Calculated properties

Formula	Method	Excess volume per unit area [Å]	Resistance-area product [fΩ m²]
a (10-14) grain boundary in Ru with O in hole 1 and O in hole 3	r2SCAN	0.665	0.786